Computed values

- CsCu2Cl2I [P21/m]: DFT (r2SCAN) mean distance from Cs to its 6 nearest neighbours 3.521 Å